compound & space group & method & ΔHf [eV per atom] \\
\hline
CsVMoBr6 & P3m1 & r2SCAN+U & -1.28 \\
BiLa₃O₆ & P3m1 & r2SCAN & -3.07 \\